Simulation summary

We ran HSE06 hybrid DFT on an Al atom occupying a B lattice site in hexagonal BN (net spin moment: 0 μB for charge 0, 1 μB for charge -1) (remark: one charge is never the lowest (negative U); one vibration describes it poorly; such values missed their lab check) and found that its S_HR in charge state 0, from the geometry of charge state -1 is 69, its effective phonon energy ħΩ in charge state 0, along the 0/-1 configuration coordinate is 26 meV, its effective phonon energy ħΩ in charge state -1, along the 0/-1 configuration coordinate is 24 meV and its emission FWHM at 0 K for hole capture in charge state -1 is 0.54 eV.

When C on Si's site next to a vacancy of O in α-quartz SiO2 in P3221 (net spin 0 μB at charge -2 and 1 μB at charge -3, in a metastable form at charge -2) is calculated with HSE06 hybrid DFT (remark: it has rearranged away from the named sites; an unsure charge correction; one vibration describes it poorly; from an extrapolated curve; such values missed their lab check), the S_HR in charge state -3, from the geometry of charge state -2 is 190.

When S on Zn's site in zinc-blende ZnS in F-43m (net spin 0 μB at charge 0 and 1 μB at charge -1) is calculated with HSE06 hybrid DFT (remark: one vibration describes it poorly; such values missed their lab check), the S_HR in charge state 0, from the geometry of charge state -1 is 53, the effective phonon energy ħΩ in charge state 0, along the 0/-1 configuration coordinate is 17 meV, the S_HR in charge state -1, from the geometry of charge state 0 is 76, the effective phonon energy ħΩ in charge state -1, along the 0/-1 configuration coordinate is 16 meV and the emission FWHM at 0 K for hole capture in charge state -1 is 0.25 eV.

We ran HSE06 hybrid DFT on a P self-interstitial in zinc-blende InP (net spin moment: 0 μB for charge +3, 1 μB for charge +2) (remark: one charge is never the lowest (negative U); one vibration describes it poorly; such values missed their lab check) and found that its S_HR in charge state +3, from the geometry of charge state +2 is 27, its effective phonon energy ħΩ in charge state +3, along the +3/+2 configuration coordinate is 22 meV, its S_HR in charge state +2, from the geometry of charge state +3 is 41, its effective phonon energy ħΩ in charge state +2, along the +3/+2 configuration coordinate is 17 meV and its emission FWHM at 0 K for electron capture in charge state +3 is 0.18 eV.

When interstitial H in zinc-blende ZnSe in F-43m, cubic (net spin moment: 0 μB for charge +1, 1 μB for charge 0) is calculated with DD-r2SCAN (remark: a lower electronic state was found; one charge is never the lowest (negative U); one vibration describes it poorly; such values missed their lab check), the S_HR in charge state +1, from the geometry of charge state 0 is 120, the effective phonon energy ħΩ in charge state +1, along the +1/0 configuration coordinate is 23 meV and the effective phonon energy ħΩ in charge state 0, along the +1/0 configuration coordinate is 23 meV.

We ran DD-r2SCAN on an As atom occupying a Si lattice site complexed with interstitial H in 4H-SiC (cubic-like Si lattice site (k), N↑ − N↓ = 0 at charge +2 and 1 at charge +1 (moments in μB), local-minimum but not lowest-energy structure at charge +2) (remark: one charge is never the lowest (negative U); the pair isn't bound at some charges; one vibration describes it poorly; such values missed their lab check) and found that its S_HR in charge state +2, from the geometry of charge state +1 is 9.3, its effective phonon energy ħΩ in charge state +2, along the +2/+1 configuration coordinate is 153 meV and its effective phonon energy ħΩ in charge state +1, along the +2/+1 configuration coordinate is 148 meV.

When antisite Ga on the Zn sublattice complexed with an O self-interstitial in indium gallium zinc oxide (InGaZnO₄) in P2/m, monoclinic (no cation disorder, net spin moment 0 μB in charge state +1 and 1 μB in charge state 0, charge state +1 being a metastable configuration) is calculated with HISS (remark: a lower electronic state was found; one charge is never the lowest (negative U); the pair isn't bound at some charges; one vibration describes it poorly; from an extrapolated curve; such values missed their lab check), the S_HR in charge state 0, from the geometry of charge state +1 is 150.

When a Hf atom occupying a Si lattice site complexed with interstitial O in beta-Si₃N₄ (net spin moment: 0 μB for charge 0, 1 μB for charge -1) is calculated with DD-r2SCAN (remark: a lower electronic state was found; one charge is never the lowest (negative U); one vibration describes it poorly; such values missed their lab check), the S_HR in charge state 0, from the geometry of charge state -1 is 65, the effective phonon energy ħΩ in charge state 0, along the 0/-1 configuration coordinate is 42 meV, the S_HR in charge state -1, from the geometry of charge state 0 is 59 and the effective phonon energy ħΩ in charge state -1, along the 0/-1 configuration coordinate is 51 meV.

We ran HSE06 hybrid DFT on C on Si's site next to interstitial Na in diamond cubic Si in Fd-3m (net spin 0 μB at charge +1 and 1 μB at charge 0) (remark: one charge is never the lowest (negative U); the pair isn't bound at some charges; one vibration describes it poorly; from an extrapolated curve; such values missed their lab check) and found that its S_HR in charge state 0, from the geometry of charge state +1 is 25.

When a Te atom occupying an O lattice site in zincite (ZnO) (net spin moment: 0 μB for charge +6, 1 μB for charge +5) is calculated with HISS (remark: the same atoms are lower as another defect; it has rearranged away from the named sites; one charge is never the lowest (negative U); an unsure charge correction; one vibration describes it poorly; from an extrapolated curve; such values missed their lab check), the S_HR in charge state +5, from the geometry of charge state +6 is 110.

When a missing Ga atom complexed with interstitial H in β-Ga₂O₃ (Ga site type: 4 × O at mean 1.84 Å, spin polarization 2 μB at q = +2 and 1 μB at q = +1) is calculated with HISS (remark: the same atoms are lower as another defect; one vibration describes it poorly; such values missed their lab check), the S_HR in charge state +2, from the geometry of charge state +1 is 65, the effective phonon energy ħΩ in charge state +2, along the +2/+1 configuration coordinate is 23 meV, the S_HR in charge state +1, from the geometry of charge state +2 is 82, the effective phonon energy ħΩ in charge state +1, along the +2/+1 configuration coordinate is 33 meV and the emission FWHM at 0 K for electron capture in charge state +2 is 0.52 eV.

We ran HSE06 hybrid DFT on interstitial N in corundum (Al₂O₃) (net spin moment: 1 μB for charge +2, 2 μB for charge +1) (remark: the same atoms are lower as another defect; one vibration describes it poorly; from an extrapolated curve; such values missed their lab check) and found that its S_HR in charge state +1, from the geometry of charge state +2 is 110.

We ran DD-r2SCAN on a N atom occupying an O lattice site complexed with a missing O atom in monoclinic HfO₂ in P2₁/c, monoclinic (on O bonded to 3 Hf at 2.08 Å on average and O bonded to 3 Hf at 2.08 Å on average, magnetization 0 μB per cell at charge +3 and 1 μB per cell at charge +2, not the lowest-energy form at charge +3) (remark: a lower electronic state was found; one charge is never the lowest (negative U); one vibration describes it poorly; such values missed their lab check) and found that its S_HR in charge state +3, from the geometry of charge state +2 is 35, its effective phonon energy ħΩ in charge state +3, along the +3/+2 configuration coordinate is 60 meV, its S_HR in charge state +2, from the geometry of charge state +3 is 100 and its effective phonon energy ħΩ in charge state +2, along the +3/+2 configuration coordinate is 37 meV.

When interstitial H complexed with interstitial O in zinc-blende Si₀.₅Ge₀.₅ (ordered compound, not a random alloy, M_tot(q = +1) = 0 μB, M_tot(q = 0) = 1 μB, q = +1 in a local, not global, energy minimum) is calculated with HISS (remark: one charge is never the lowest (negative U); one vibration describes it poorly; such values missed their lab check), the S_HR in charge state +1, from the geometry of charge state 0 is 20, the effective phonon energy ħΩ in charge state +1, along the +1/0 configuration coordinate is 44 meV, the S_HR in charge state 0, from the geometry of charge state +1 is 5.2, the effective phonon energy ħΩ in charge state 0, along the +1/0 configuration coordinate is 49 meV and the emission FWHM at 0 K for electron capture in charge state +1 is 0.04 eV.

When a Zn atom occupying a Ga lattice site complexed with a missing As atom in zinc-blende GaAs (N↑ − N↓ equivalent to 1 μB at q = +1 and 0 μB at q = 0, higher-lying local minimum at q = 0) is calculated with HSE06 hybrid DFT (remark: one charge is never the lowest (negative U); one vibration describes it poorly; from an extrapolated curve; such values missed their lab check), the S_HR in charge state +1, from the geometry of charge state 0 is 70.